Simulation summary

With PBEsol on r2SCAN geometries, we obtain for Co diffusion via vacancies in rhodium aluminide (space group Pm-3m) (Al-site substitutional–vacancy pair, vacancy also on the Al site) (remark: not checked against measurements) a solute–vacancy binding energy (positive = attractive) of -0.14 eV.
With RPBE on r2SCAN geometries, we obtain for Ge diffusion via vacancies in titanium disilicide (space group Cmcm) (on the Si site, paired with a V_Si, axes a < c < b) (remark: not checked against measurements) a solute–vacancy binding energy (positive = attractive) of 0.23 eV.
Calculations on Ta diffusion via vacancies in vanadium(III) nitride (space group P-6m2) (replacing vanadium, with a vanadium-site vacancy as its partner) with RPBE on r2SCAN geometries (remark: not checked against measurements) yield a solute–vacancy binding energy (positive = attractive) of 0.57 eV.
Calculations on Pt migration by the vacancy mechanism in IrAl (space group Pm-3m) (on Al's site, paired with a vacancy of Al) with PBEsol on r2SCAN geometries (remark: not checked against measurements; may not be converged with the cell's size) yield a solute–vacancy binding energy (positive = attractive) of -0.25 eV.
With optB86b-vdW on r2SCAN geometries, we obtain for K migration by the vacancy mechanism in ScAl (space group Pm-3m) (on Al's site, paired with a vacancy of Al) (remark: not checked against measurements) a solute–vacancy binding energy (positive = attractive) of 0.45 eV.
Calculations on Fe diffusion via vacancies in niobium(III) nitride (space group P-6m2) (Nb-site substitutional–vacancy pair, vacancy also on the Nb site) with RPBE on r2SCAN geometries (remark: not checked against measurements) yield a solute–vacancy binding energy (positive = attractive) of 0.13 eV.
Calculations on Rh diffusion via vacancies in Ta2AlC (space group P6_3/mmc) (Al-site substitutional–vacancy pair, vacancy also on the Al site) with PBEsol on r2SCAN geometries (remark: not checked against measurements; the host rearranges differently round the pair and the lone vacancy) yield a solute–vacancy binding energy (positive = attractive) of -0.10 eV.
Calculations on Na diffusion via vacancies in divanadium nitride (space group P-31m) (replacing vanadium, with a vanadium-site vacancy as its partner) with RPBE on r2SCAN geometries (remark: not checked against measurements) yield a solute–vacancy binding energy (positive = attractive) of 0.86 eV.